HSE06 gives a neutral O monovacancy (next to 1 Hf, 1 Ti and 1 Zr) in HfZr2TiO8 (C2/m) (36-atom supercell, elemental reference states) a formation enthalpy of 6.45 eV. r²SCAN predicts that a neutral W-on-Cu antisite defect in W2CoPt4Cu (P4/mmm) (32-atom simulation cell) has a DOS within ~0.4 eV of EF of 0.938 states/eV per atom, a net μ_spin per cell of 0.000 μ_B and a highest spin magnetic moment among all atomic sites of 1.913 μ_B. HSE06 predicts that TiAl3-type VPd3 has a DOS within ~0.4 eV of EF of 0.481 states/eV per atom, a spin polarization around the Fermi energy of 23.88 % and a highest spin magnetic moment among all atomic sites of 1.516 μ_B. GGA-PBEsol predicts that a neutral Bi-on-Te antisite defect (next to 1 Bi, 1 Ge and 2 Sb) in GeBiSbTe4 (P2) (28-atom simulation cell) has a DOS within ~0.4 eV of EF of 0.312 states/eV per atom. HSE06 predicts that Ta3Nb2TiC6 (P1) has a DOS within ~0.4 eV of EF of 0.272 states/eV per atom. r²SCAN predicts that BeAg2SiTe2Se2 (C2) has a photon energy at which the absorption coefficient reaches 10 μm⁻¹ of 2.376 eV, a reflectance at 589 nm of 29.32 %, a n at 589 nm of 3.355, an extinction coefficient at 589 nm of 0.138, a n at 193 nm of 1.931 and an extinction coefficient at 193 nm of 1.950. GGA-PBEsol predicts that a slab cut parallel to the (001) plane of Mn3P (~9 Å thick) (remark: not the ground state; doubtful) has a total magnetic moment per atom of 0.93 μB/atom. r²SCAN gives a neutral F monovacancy (site 1 of 2) in LiH2AsOF6 (Imma) (44-atom supercell, elemental reference states) a formation enthalpy of 4.20 eV. HSEsol gives tin disulfide (I41/amd) a computed widest band gap in the vicinity of the Fermi level of 2.027 eV and a computed energy separation between the highest filled and lowest empty states of 2.027 eV. Measurements on SnS2 (P-3m1) find a band gap of 2.31 eV. r2SCAN+SOC gives the Ir3Si2 (11-20) surface (P-3m1) (film 4.0 angstroms in thickness) an E_vac − EF of 5.21 eV. r2SCAN+rVV10 gives Zr8Cu2FeNi (P422) a ΔHf of -0.11 eV per atom. GGA-PBEsol predicts that Ca-site Ir in calcium stannate (R-3) (1 in every 8 substituted) has an energy of substitution of 8.60 eV.